First-principles data

Crystal  Case  Theory  Remark  Lower limit of log10 of the uptake rate on Ru(0001) over that on HfO2 (150 °C)  Upper limit of log10 of the uptake rate on Ru(0001) over that on HfO2 (150 °C)
bare Ru(0001) surface relative to amorphous HfO2 with 6.7 OH nm⁻²  initial uptake of tetrakis(dimethylamido)hafnium after the inhibitor trimethoxy(propyl)silane (100 Pa; a full layer wherever it stays), precursor at 10 Pa  transition-state theory on r²SCAN+rVV10 (no better than guessing on published processes)  this method missed its lab check on sticking probabilities; first steps on ideal surfaces, not a film's selectivity; one patch of a glass that a learned potential made; the limits are for a further step that takes 1 s or no time; this approach missed its lab check on selectivity; uptake on Ru(0001) may be too high  -1.2  10.6